Simulation summary

| Crystal | Symmetry | System | Functional | Remark | Result | observed |
|---|---|---|---|---|---|---|
| TiSi | Cmmm | Bi substituting for Si, 1 in 16 | r2SCAN | - | density of states within about 0.4 eV of the Fermi level 0.587 states/eV per atom | - |
| Mo | - | point defect Ru$_\text{Mo}$, substitution level 1/32 | SevenNet-0 (machine-learned potential) | - | substitution energy -0.37 eV | - |
| ε-FeSi-type NiSi | - | point defect Bi$_\text{Si}$, 12.5% Bi doping | rev-vdW-DF2 | - | density of states within about 0.4 eV of the Fermi level 0.419 states/eV per atom | - |
| NbScSi$_{2}$ | Pmn2$_{1}$, orthorhombic | (100)-oriented surface, t$_{film}$ = 7.4 Å | WC | doubtful: it includes the strain energy of another functional's geometry | surface energy 1.99 J/m² | - |
| hexagonal Si$_{2}$V | - | (0001)-oriented surface, t$_{film}$ = 10.5 Å | LDA | doubtful: it includes the strain energy of another functional's geometry | surface energy 2.50 J/m² | - |
| CrMo$_{2}$N$_{4}$V | P$\bar{3}$m1, trigonal | - | revPBE | doubtful | density of states within about 0.2 eV of the Fermi level 0.594 states/eV per atom | - |
| Al$_{2}$Au$_{2}$Th | P4/nmm, tetragonal | point defect V$_\text{Th}^{0}$, 30 atoms per supercell, pure elements as reference | PBEsol | - | formation energy 4.08 eV | - |
| SiC | R-3m | (11-20) surface, 13.9 Å film | MEAM (force field) | - | surface energy 3.39 J/m² | SiC (phase not stated): mean surface energy = 2.8 J/m² (ceramic) |
| IrRu | R$\bar{3}$m, rhombohedral | (11$\bar{2}$0)-oriented surface, t$_{film}$ = 6.8 Å | PBE | - | surface energy 2.92 J/m² | - |
| Au$_{4}$In$_{6}$K | P$\bar{6}$m2, hexagonal | point defect Cd$_\text{In}$ (4-fold site), 16.7% Cd doping | r2SCAN | - | density of states within about 0.4 eV of the Fermi level 0.319 states/eV per atom | - |
| δ2-MoN | - | (10$\bar{1}$0)-oriented surface, t$_{film}$ = 10.0 Å | PBEsol | - | work function 4.24 eV | MoN (phase not stated): work function = 5.33 eV (capacitor top electrode material) |
| P$_{4}$Sr$_{3}$ | Fdd2, orthorhombic | (010)-oriented surface, t$_{film}$ = 12.9 Å | PBE | - | ionization potential 3.25 eV | - |
| Br$_{3}$CsPb | I4/mcm, tetragonal | (100)-oriented surface, t$_{film}$ = 15.9 Å | LDA | - | surface energy 0.18 J/m² | - |
| delafossite CuO$_{2}$Y | R$\bar{3}$m, rhombohedral | (11$\bar{2}$0)-oriented surface, t$_{film}$ = 7.0 Å | PBEsol | - | surface energy 1.01 J/m² | - |
| AsCl$_{3}$Sr$_{3}$ | Pm$\bar{3}$m, cubic | point defect V$_\text{Cl}^{0}$, 28 atoms/cell | PBEsol | - | net spin moment of the cell 1 μB; largest spin moment on one atom 0.026 μB | - |
| FeB-type HfSi | Pnma | - | r2SCAN | - | formation energy -0.85 eV per atom | formation enthalpy = -34 kcal/mol, or -0.737 eV/atom (298 K, listed as formation energy) |
| AlAs$_{2}$B | I2$_{1}$2$_{1}$2$_{1}$, orthorhombic | point defect B$_\text{As}^{0}$ (site 1 of 3), 32 atoms/cell | r2SCAN | doubtful: the k-mesh, or the interpolation on it, may be too coarse | net spin moment of the cell 0.074 μB; largest spin moment on one atom 0.026 μB | - |
| scheelite-type GeHfO$_{4}$ | - | - | PBE0@PBE | - | theoretical smallest direct gap 6.736 eV | - |
| L12 FePd$_{3}$ | Pm$\bar{3}$m, cubic | (111)-oriented surface, t$_{film}$ = 6.6 Å | PBEsol | - | largest spin moment on one atom 3.284 μB | - |
| spinel MgSe$_{4}$Y$_{2}$ | - | - | PBE0 | - | theoretical band gap 2.92 eV | - |
| O$_{4}$TiZr | P2/c, monoclinic | - | PBE | - | lattice constant a 5.519 Å; lattice constant b 5.535 Å; lattice constant c 5.829 Å; density 4.284 g/cm³; mean distance to the nearest neighbour 1.963 Å; β of the conventional cell 117.8 ° | O4TiZr (orthorhombic, Pbcn): density = 5.15 g/cm³ (theoretical density from unit cell) |
| CoRh | R$\bar{3}$m, rhombohedral | (11$\bar{2}$0)-oriented surface, t$_{film}$ = 6.5 Å | PBE | doubtful: it includes the strain energy of another functional's geometry | surface energy 2.44 J/m² | - |
| cubic InSc$_{3}$ | - | (111)-oriented surface, t$_{film}$ = 10.3 Å | PBE | - | work function 3.75 eV | - |
| baddeleyite-type NbNO | P21/c | (010) surface, 10.0 Å film | SevenNet-0+D3(BJ) (machine-learned potential) | - | surface energy 2.56 J/m² | - |